DFT results

Crystal	System	Method	Remark	Principal ²⁷Al hyperfine coupling of smallest magnitude [MHz]	Intermediate-magnitude principal value of the ²⁷Al hyperfine tensor [MHz]	²⁷Al principal hyperfine constant A$_{ii}$ (largest in magnitude) [MHz]
AlN	complex formed by B incorporated on the Al sublattice and a N vacancy, charge 0, spin 1/2, about Cs symmetry, nucleus: Al with 3 N at 1.89 to 1.90 Å, 3.36 Å from the atom with the most spin	HSE06	the isotropic part lacks core polarization	30.1	30.7	44.1